First-principles data

hydroxylated wurtzite ZnO(0001), with 5.6 bridging OH per nm², ordered monolayer of the silanetriol C10H7F17O3Si (O-H* + R-Si(OH)3 → O-Si(OH)2R* + H2O, R = 1H,1H,2H,2H-perfluorodecyl), molecules packed at 2.77 per nm², 1 to a cell | r2SCAN+rVV10 on rev-vdW-DF2 geometries (remark: not checked against measurements; the polar slab has an unscreened field; the silanes aren't cross-linked; protons moved, so the layer isn't quite the equation's product; includes a rearrangement of the surface) | energy change per molecule on reaction of the gas with the uncoated surface (negative if energy is released): -2.74 eV
bare Al(111), ordered monolayer of the alcohol C8H18O (R-OH → RO* + ½ H2, R = octyl), 4.15 molecules per nm², 2 per cell | BEEF-vdW on rev-vdW-DF2 geometries (remark: not checked against measurements; a thicker slab binds a little more weakly) | energy change per molecule on reaction of the gas with the uncoated surface (negative if energy is released): -1.35 eV
bare monoclinic ZrO2(001) substrate, ordered monolayer of the carboxylic acid C11H5F17O2 (R-COOH → RCOO* + H*, R = 1H,1H,2H,2H-perfluorodecyl, H* on a surface anion), molecules packed at 2.48 per nm², 2 to a cell | rev-vdW-DF2 (remark: not checked against measurements; the surface may rebuild to a lower form; includes a rearrangement of the surface) | energy change per molecule on reaction of the gas with the uncoated surface (negative if energy is released): -3.10 eV | monolayer formation energy per unit area from the uncoated surface and the gas (negative if favourable): -7.7 eV/nm²
bare TiO2(110) in the rutile structure, ordered monolayer of the thiol C6H6S (R-SH → RS* + H*, R = phenyl, H* on a surface anion), molecules packed at 5.23 per nm², 2 to a cell | rev-vdW-DF2 (remark: not checked against measurements; sensitive to the slab's thickness; not every molecule is bonded to the surface; protons moved, so the layer isn't quite the equation's product) | energy change per molecule on reaction of the gas with the uncoated surface (negative if energy is released): -0.88 eV | monolayer formation energy per unit area from the uncoated surface and the gas (negative if favourable): -4.6 eV/nm²
bare SnO2(110) in the rutile structure, ordered monolayer of the phosphonic acid C6H7O3P (R-PO(OH)2 → RPO3H* + H*, R = phenyl, H* on a surface anion), molecules packed at 2.33 per nm², 1 to a cell | r2SCAN+rVV10 on rev-vdW-DF2 geometries (remark: not checked against measurements; sensitive to the slab's thickness; protons moved, so the layer isn't quite the equation's product) | energy change per molecule on reaction of the gas with the uncoated surface (negative if energy is released): -4.49 eV
pristine (111) facet of Rh, ordered monolayer of the phosphonic acid C8H19O3P (R-PO(OH)2 → RPO3H* + ½ H2, R = octyl), molecules packed at 4.02 per nm², 1 to a cell | BEEF-vdW on rev-vdW-DF2 geometries (remark: not checked against measurements) | energy change per molecule on reaction of the gas with the uncoated surface (negative if energy is released): -1.40 eV | work function of the surface without the monolayer: 5.37 eV
clean GaN(10-10), ordered monolayer of the thiol C10H5F17S (R-SH → RS* + H*, R = 1H,1H,2H,2H-perfluorodecyl, H* on a surface anion), molecules packed at 2.43 per nm², 2 to a cell | BEEF-vdW on rev-vdW-DF2 geometries (remark: not checked against measurements) | energy change per molecule on reaction of the gas with the uncoated surface (negative if energy is released): -3.36 eV
clean NiAl(110), ordered monolayer of the phosphonic acid C11H25O4P (R-PO(OH)2 → RPO3H* + ½ H2, R = 11-hydroxyundecyl), molecules packed at 3.46 per nm², 2 to a cell | optB88-vdW on rev-vdW-DF2 geometries (remark: not checked against measurements) | energy change per molecule on reaction of the gas with the uncoated surface (negative if energy is released): -3.68 eV